First-principles data

crystal; space group; case; functional; calculated band gap [eV]
GeZr₂TiO₈; Cmm2; in the unit cell of HfZr₂TiO₈; B3PW91; 3.95